With scalar-relativistic ωB97M-V, we obtain for a neutral Ar atom interacting with a neutral Ca atom in vacuum (lowest electronic state found, relative to the separate atoms) (remark: not checked against measurements) an E_int at R = 1.8 Å of 6.493 eV, an E_int at R = 2 Å of 3.263 eV, an E_int at R = 2.2 Å of 1.701 eV, an E_int at R = 2.4 Å of 0.955 eV, an E_int at R = 2.6 Å of 0.588 eV and an E_int at R = 2.8 Å of 0.387 eV.
Calculations on NMe3 adsorbed on amorphous SiO2 with 4.1 OH per nm² (coverage 0.69 per nm², reacted: C3H10N (with H from the surface, unbound)) with r2SCAN+rVV10 (remark: this method missed its lab check; one small patch, and a learned potential made the glass; the surface is metastable, as it has a lower form; other products may be lower) yield a ΔE_ads, reactive, from the gas phase (exothermic < 0) of -1.23 eV.
Calculations on the process BeBr2(g) + e⁻ → BeBr(g) + Br⁺(g) + 2e⁻ with B2GP-PLYP-D3(BJ)//ωB97X-D3(BJ) (remark: not checked against measurements) yield a thermochemical threshold at 0 K of 16.39 eV.
With rev-vdW-DF2 with HSE06 band edges, we obtain for Mg_{i} in zinc blende InAs [F-43m] (with the pure elements as reservoirs) (remark: a lower state may be missing; not checked against measurements) a formation energy ΔEf with the Fermi level at the center of the bandgap of -0.39 eV and a lowest-formation-energy charge state at midgap of 2 e.
Calculations on W_{In} in bixbyite In2O3 [Ia-3] (in its lowest form at each charge) with HSE (remark: not checked against measurements) yield a lowest principal value of the force dipole tensor at defect charge q = +3, Fermi level at the top of the valence band (positive when it dilates the crystal) of 0.7 eV, a middle eigenvalue of the elastic dipole tensor, charge state +3, EF at the valence band maximum (positive for lattice expansion) of 1.4 eV and a most positive principal value of the elastic dipole tensor for charge state +3, Fermi level pinned at the VBM (positive for an expansive defect) of 1.6 eV.
With r2SCAN-D4//ωB97X-D3(BJ), we obtain for dissociative electron attachment to gas-phase SiH3O yielding Si(O)H2⁻ + H (parent molecule: siloxy radical) (remark: not checked against measurements) a thermochemical threshold at 0 K of 0.40 eV.
With transition-state theory on ωB97M-V//PBE0-D3(BJ), we obtain for the gas-phase reaction Ga(acac)3 + HF → GaF(acac)2 + Hacac (acac: acetylacetonato) (remark: not checked against measurements; the barrier from the reactants' complex may be much higher) a log10(k_obs/s⁻¹) under pseudo-first-order conditions, 100 Pa co-reactant, 200 °C of -3.9, a log10(k_obs/s⁻¹) under pseudo-first-order conditions, 100 Pa co-reactant, 300 °C of -2.8 and a log10(k_obs/s⁻¹) under pseudo-first-order conditions, 100 Pa co-reactant, 400 °C of -2.0.
With PBE0-D3(BJ)/SMD//B3LYP-D4, we obtain for the cleavage of the Al–F bond in AlF2(H2O)3-F by aqueous HF (3 further explicit waters, etchant at 1 mol/L, a path on which the metal first binds the new group) (remark: this method missed its lab check) a Gibbs free energy of the reactant complex relative to the separated reactants at 25 °C of -7.4 kJ mol⁻¹, a free energy of TS1 (Al–F formation with H transfer) relative to the isolated reactants at 25 °C of 16.5 kJ mol⁻¹, a ΔG of the intermediate vs. separated reactants (bond intact, new ligand other than H2O on the metal, 25 °C) of -20.6 kJ mol⁻¹, a ΔG(TS2, Al–F cleavage + H transfer) vs. separated reactants at 25 °C of 16.2 kJ mol⁻¹ and a free energy of the product complex with respect to the isolated reactants at 25 °C of -6.5 kJ mol⁻¹.